DFT results

## the reaction CHC(O)O* → CHCO* + O* on Cu(111)
harmonic transition-state theory on RPBE//rev-vdW-DF2 results
log10 of the forward rate constant in s⁻¹ (200 °C): 8.5
log10 of the forward rate constant in s⁻¹ (300 °C): 9.3
log10 of the forward rate constant in s⁻¹ (400 °C): 9.9
log10 of the backward rate constant in s⁻¹ (300 °C, per site at unit coverages): 8.2

## Li2AgIn (F-43m), averaged over orientations, single crystal with fully diffuse surfaces
r²SCAN with spin–orbit coupling + a Boltzmann size-effect model results
remark: not checked against measurements; its bulk resistivity comes from a calculation that missed its lab check
square-wire resistivity at 295 K (5 nm wide): 27.0 μΩ cm
square-wire resistivity at 295 K (10 nm wide): 17.4 μΩ cm
square-wire resistivity at 295 K (20 nm wide): 12.5 μΩ cm
square-wire resistivity at 295 K (50 nm wide): 9.69 μΩ cm

## hydroxyl-terminated monoclinic ZrO2(-111) with 2.3 terminal and 2.3 bridged OH per nm² plus 2.3 coadsorbed H2O per nm², band of the O-H stretch of hydrogen-bonded OH bonded to two Zr (3 modes per cell), 1.3 nm² cell
PBEsol results
remark: such values missed their lab check in r2SCAN+rVV10
harmonic wavenumber (intensity-weighted mean): 3286 cm-1

## diamond (carbon), NV center (VC–NC), charge +1, atom: N with 3 C at 1.48 Å, part of the defect
PBEsol ΔSCF on r²SCAN geometries results
remark: such values missed their lab check
core-level N 1s binding-energy shift (relative to N on C's site at charge +1): -3.19 eV

## alpha-aluminum(III) oxide, fluorine interstitial defect (F_i)
HSE06 results
remark: a lower state may be missing; a charge may not be stable; the carriers may be the host's own; the host's gap may be too narrow; this method missed its lab check
transition level above valence band (+3/+2): 0.72 eV
transition level below conduction band (+3/+2): 7.39 eV

## cobalt monoaluminide (Pm-3m), free-standing (111) slab, 1.87 nm thick,, 23 atomic layers, both faces Al-terminated
PBEsol results
density of states at the Fermi level: 0.378 states/(eV atom)

## am-InGaZnO4, In atom (neighbours O at 2.06, 2.07, 2.16, 2.22 and 2.25 Å; nearest metal In at 3.15 Å; 4.41 Å from the defect) at an O vacancy (charge +1; the missing O was bonded to 1 In, 1 Ga and 1 Zn; nearest metals Ga at 1.7 Å, Zn at 2.1 Å, In at 2.2 Å, Zn at 2.8 Å and Zn at 3.0 Å)
HSE06 on r²SCAN geometries results
remark: not checked against measurements; a learned potential made the glass; this method's Ga and In couplings were 30 to 70% too small in two measured radicals; the isotropic part lacks core polarization; this form is never the stable one in HSE06
isotropic ¹¹⁵In hyperfine coupling: 54.2 MHz
principal ¹¹⁵In hyperfine value (smallest in size): 52.3 MHz
principal ¹¹⁵In hyperfine value (middle in size): 52.5 MHz
principal ¹¹⁵In hyperfine value (largest in size): 58.0 MHz

## gas-phase dissociation Ru(allyl)⁺ → Ru + allyl⁺
ωB97M-V//ωB97X-D3(BJ) results
remark: not checked against measurements; an atom's spin-orbit lowering may be too small
dissociation energy at 0 K: 4.30 eV